Cs2GeF2Br2Cl2 in No. 69; r2SCAN (remark: doubtful: the cell and its end members may not have kept one structure); Cs2GeF2Cl4–Cs2GeF2Br4 mixing energy (I4/mmm endmembers as reference): 1.191 meV/atom